* normal spinel magnesium orthostannate: DD-r2SCANH with spin-orbit coupling DD-r²SCANH direct–fundamental gap difference E_g,dir − E_g 0.00 eV
* Zn8TeSe2S5 (space group I-4): DD-r2SCANH with spin-orbit coupling DD-r²SCANH direct–fundamental gap difference E_g,dir − E_g 0.00 eV
* Ca2PbTiO6 (space group P21/c): DD-r2SCANH with spin-orbit coupling DD-r²SCANH direct–fundamental gap difference E_g,dir − E_g 0.25 eV
* MgS (magnesium sulfide) (space group F-43m, cubic): DD-r2SCANH DD-r²SCANH direct–fundamental gap difference E_g,dir − E_g 0.00 eV